Computed values

Task: estimate the r²SCAN result for CuHoPbSe3 (space group Pnma, no. 62).
Answer: average net Bader charge per Pb atom 1.07 e, average net Bader charge per Ho atom 1.86 e, average net Bader charge per Cu atom 0.30 e and average net Bader charge per Se atom -1.08 e